Simulation summary

Q: What does r²SCAN+rVV10 give for C₂H₆ adsorbed at the bare (100) facet of MgO (molecular adsorption, coverage 0.71 nm⁻²)?
A: The d_min(H_ads···Mg_surf), nonbonded is 2.56 angstrom, the maximum change in C–H bond length upon adsorption is 0.004 angstrom and the largest C-C bond length change upon adsorption is 0.000 angstrom.